{"formula": "Al1 Ni1", "sg": "Pm-3m", "case": "Fe_{Al}", "xc": "DFT-r2SCAN", "net Bader charge of iron [e]": 0.39, "Fe magnetic moment [Bohr magnetons]": 3.04, "V_rel [Å^3]": -0.4, "minimum Fe-Ni distance [Å]": 2.47, "minimum Fe-Al distance [Å]": 2.85}
{"formula": "As1 Ga1", "sg": "F-43m", "case": "iron at a substitutional gallium site at the extrinsic stacking fault on the (111) plane, charge 0", "xc": "r2SCAN (VASP)", "Bader charge of Fe at the site nearest the fault plane [e]": 0.8, "closest iron–arsenic contact at the position nearest the plane of the fault [Å]": 2.426, "Fe off-site displacement (site nearest the fault plane) [Å]": 0.01, "Bader charge of Fe far from the fault [e]": 0.8, "minimum Fe–As distance far from the fault plane [Å]": 2.426, "Fe off-site displacement (far from the fault plane) [Å]": 0.01}
{"formula": "one Fe atom on substrate-free monolayer 1H-WSe2 with a W-centred vacancy complex that includes all six Se neighbours, three from each face", "case": "where it lands", "xc": "r2SCAN+rVV10", "Fe Bader charge [e]": 0.37, "Hirshfeld-partitioned spin magnetization on Fe [Bohr magnetons]": 3.62, "net spin moment [Bohr magnetons]": 2, "shortest Fe-W distance [Å]": 2.83}
{"formula": "individual Fe atom on a free-standing 1H-MoS2 membrane with a single-atom Mo vacancy", "case": "where it lands", "xc": "r2SCAN+rVV10", "Fe Bader charge [e]": 0.94, "Hirshfeld-partitioned spin magnetization on Fe [Bohr magnetons]": 2.24, "net spin moment [Bohr magnetons]": 2, "shortest Fe-S distance [Å]": 2.28, "shortest Fe-Mo distance [Å]": 3.01}
{"formula": "Si2 Ti1", "sg": "Fddd", "case": "Fe diffusion by exchange with a vacancy, on Ti's site, paired with a vacancy of Ti, axes a < b < c", "xc": "DFT-r2SCAN", "QTAIM (Bader) net atomic charge of Fe at the saddle point [e]": -0.15, "m_Fe at the TS [Bohr magnetons]": 1.12, "transition-state relaxation volume [Å^3]": -2.1, "shortest Fe–Si separation in the transition-state geometry [Å]": 2.33}
{"formula": "single Fe atom on freestanding InSe monolayer with one Se vacancy in the top Se layer", "case": "where it lands from below", "xc": "r2SCAN+rVV10", "Fe Bader charge [e]": 0.64, "Hirshfeld-partitioned spin magnetization on Fe [Bohr magnetons]": 2.98, "net spin moment [Bohr magnetons]": 4, "shortest Fe-Se distance [Å]": 2.33, "shortest Fe-In distance [Å]": 2.60}
{"formula": "N1 Ti1", "sg": "Fm-3m", "case": "Fe diffusion by exchange with a vacancy, on Ti's site, paired with a vacancy of Ti", "xc": "DFT-r2SCAN", "iron Bader net charge in the minimum-energy state [e]": 1.24, "μ(Fe) in the lowest-energy state [Bohr magnetons]": 3.26, "defect relaxation volume in the ground state [Å^3]": -3.3, "d_min(Fe-N) in the lowest-energy configuration [Å]": 2.13}